## the gas-phase abstraction In(CH3)3 + H → In(CH2)(CH3)2 + H2
r²SCAN-D4//ωB97X-D3(BJ) results
heat of reaction ΔH at 298 K: -27.2 kJ/mol

## a Ga dangling bond (backed by three N) near the interface of SiO2 on the polar faces of GaN, 0.7 Å into the GaN from interface 1, the Ga face, (0001), of GaN against SiO2, total charge 0, reaction: Ga-H + H2O → Ga-OH + H2
RPBE results
remark: one path at one site in one model; an end point may not be fully relaxed; more than one step, with one saddle converged; not checked against measurements
forward energy barrier: 2.66 eV